{"compound": "near-interface N vacancy in Al2O3/GaN(0001)", "system": "1.5 Å into the GaN from interface 1, the Ga face, (0001), of GaN against Al2O3", "method": "HSE06", "remark": "one site in one model; one charge is only metastable; this method missed its lab check", "transition level above valence band of GaN (-1/-2) [eV]": 4.12, "transition level above valence band of GaN (-1/-3) [eV]": 4.09, "transition level above valence band of GaN (-2/-3) [eV]": 4.05}